First-principles data

Formula; Space group; Theory; Reflectivity at 450 nm [%]; Reflectivity at 550 nm [%]; Reflectivity at 633 nm [%]; Reflectivity at 650 nm [%]
La4As2TeSe; P2/m; r2SCAN+rVV10; 27; 27; 19; 18
Sc2Cu3Ga; R-3m; r2SCAN meta-GGA; 41; 54; 56; 57